First-principles data

crystal; space group; functional; E(VB) − E(VB−1) in the spin channel of the valence-band maximum [eV]
FeOF; P21/c; r2SCAN+U; 0.14
BaCrOsO6; #149; r²SCAN; 0.30
SrCuF4; #36; r²SCAN; 0.00
Sr2CoHfO6; #225; r2SCAN+U; 0.00
Cs2ReBr5Cl; I4mm; r2SCAN+rVV10; 0.11
RbPdF4; C2/c; r²SCAN; 0.00
Tl3In3VBr8; #166; r2SCAN+U+rVV10; 0.00
Np2O2Se; P-3m1; r²SCAN; 0.00
MnSnF4; P-1; r2SCAN+U; 0.00
Sr2V(BO3)2; #166; r2SCAN+U; 0.10
RbMnI2Cl; #123; r2SCAN+U+rVV10; 0.24
Nd3NiAlS7; #173; r²SCAN; 0.00